Calculated properties

## NiTi3S6 (R-3)
DFT-PBE results
heat of formation: -1.22 eV atom⁻¹

## KRuO3 (Fd-3m, no. 227)
DFT-r2SCAN results
heat of formation: -1.38 eV atom⁻¹

## Fr2CsTe2 (Pnma, no. 62)
r²SCAN+rVV10 results
heat of formation: -1.12 eV atom⁻¹

## BeGe2Te (R3m, no. 160)
DFT-HSE06 results
calculated energy gap: 0.72 eV

## Rb2Pt3O4 (R-3m, no. 166)
r²SCAN+rVV10 results
net magnetization: 0.00 μ_B/atom

## CeRuP (I41md, no. 109)
DFT-r2SCAN results
heat of formation: -1.09 eV atom⁻¹

## ErFe2Si2 (I4/mmm, no. 139), no spin
DFT-PBE results
theoretical density: 7.56 g/cm3
DOS at EF: 0.91 per eV per atom

## K2PdBr3F3 (R3m, no. 160)
r²SCAN+rVV10 results
heat of formation: -1.65 eV atom⁻¹

## Al(NO3)(SeO3)·6H2O (R3, no. 146)
r²SCAN+rVV10 results
volume: 9.1 Å³/atom

## CsNi2F6 (Imma)
r²SCAN+U results
maximum atomic magnetic moment μ_max: 2.21 μB
saturation magnetic polarisation Js: 0.43 T

## Na4NpO5 (I4/m, no. 87)
DFT-r2SCAN results
maximum atomic magnetic moment μ_max: 0.99 μB
saturation magnetic polarisation Js: 0.00 T
E(lowest non-FM order) − E(FM): -3 meV per magnetic atom

## NaNi2Te3 (R-3m)
DFT-r2SCAN results
heat of formation: -0.31 eV atom⁻¹

## SrBi2O4 (P4/mmm, no. 123)
r²SCAN+rVV10 results
theoretical density: 6.50 g/cm3
energy relative to competing phases: 111 meV/atom
E_coh: 4.43 eV atom⁻¹
experiment: SrBi2O4 (C2/m): density 7.392 g/cm³ (from XRD lattice parameters)

## RbFe2P4 (I4/mmm, no. 139)
DFT-r2SCAN results
net magnetization: 0.00 μ_B/atom

## CuAuTe4 (P2/c)
r²SCAN+rVV10 results
heat of formation: -0.07 eV atom⁻¹

## Ta3Co (Fm-3m, no. 225)
DFT-PBE results
heat of formation: 0.01 eV atom⁻¹